DFT results

r2SCAN+rVV10 predicts that a neutral Ag vacancy in Ba2AgP [Fm-3m] (Ag-rich) has a formation enthalpy of 0.01 eV.
DFT-r2SCAN gives a neutral O vacancy in NiRh3O8 [Pmmm] (O-rich) a formation enthalpy of 0.92 eV.
DFT-r2SCAN gives a neutral S-site vacancy (V<sub>S</sub>) in Ca<sub>15</sub>PoS<sub>14</sub> [P-3m1] (sulfur-rich environment) a formation enthalpy of 5.37 eV.
DFT-r2SCAN gives a neutral Ag vacancy in TlAgMgHgS4 [I-4] (Ag-rich) a formation enthalpy of 1.41 eV.
r2SCAN+rVV10 gives a neutral Hg vacancy in BaHgTe2 [I4/mcm] (Hg-rich) a formation enthalpy of 1.21 eV.
DFT-r2SCAN gives a neutral S vacancy in Na2Ra2BaHgAs2S2 [P-3m1] (S-rich) a formation enthalpy of 4.85 eV.
r2SCAN+rVV10 predicts that a neutral Se-site vacancy (V<sub>Se</sub>) in Hg<sub>2</sub>K<sub>4</sub>PoSe [I4<sub>1</sub>/amd] (selenium-rich environment) has a formation enthalpy of 3.90 eV.
DFT-r2SCAN predicts that a neutral Sr-site vacancy (V<sub>Sr</sub>) in intermetallic SrAgSn<sub>3</sub> [I4mm] (strontium-rich environment) has a formation enthalpy of 2.41 eV.